We ran r²SCAN+U+rVV10 on manganese perrhenate (C2/m) and found that its exfoliation energy is 26.7 meV/Å².
We ran r²SCAN+rVV10 on InSBr (P3m1) and found that its exfoliation energy is 14.0 meV/Å².
We ran rev-vdW-DF2 on AlZrO$_{2}$N (P3m1) and found that its exfoliation energy is 30.7 meV/Å².
When AuAsTe (Pca2$_{1}$) is calculated with r²SCAN+D4, the exfoliation energy is 23.8 meV/Å².
When B$_{2}$Se$_{2}$S (Cmcm) is calculated with vdW-DF3-opt2, the exfoliation energy is 18.7 meV/Å².
When CuNCl (P-3m1) is calculated with r²SCAN+D3, the exfoliation energy is 14.8 meV/Å².
When indium oxide chloride (Pmmn) is calculated with rev-vdW-DF2, the exfoliation energy is 11.7 meV/Å² and the depth of a free layer's lowest empty level below the vacuum's is 5.24 eV.
When NbSe$_{2}$F$_{2}$ (C2/m) is calculated with vdW-DF-cx, the exfoliation energy is 17.9 meV/Å².
We ran rev-vdW-DF2 on Ti$_{2}$Cl (P-3m1) and found that its exfoliation energy is 18.9 meV/Å².
When Ta6C3S (R-3m) is calculated with r²SCAN+rVV10, the exfoliation energy is 26.8 meV/Å².
When yttrium oxide chloride (R-3m) is calculated with r²SCAN+rVV10, the exfoliation energy is 12.9 meV/Å².
When La$_{2}$TeI$_{2}$ (P-3m1) is calculated with r²SCAN+rVV10, the exfoliation energy is 12.5 meV/Å².
When antimony selenide iodide (R-3m) is calculated with rev-vdW-DF2, the exfoliation energy is 15.9 meV/Å².
We ran r²SCAN+D3 on alpha-zirconium nitride iodide (Pmmn) and found that its exfoliation energy is 15.7 meV/Å².
We ran vdW-DF-cx on PdO2 (P-3m1) and found that its exfoliation energy is 21.5 meV/Å².
When beryllium dihydroxide (C2) is calculated with r²SCAN+rVV10, the exfoliation energy is 17.8 meV/Å².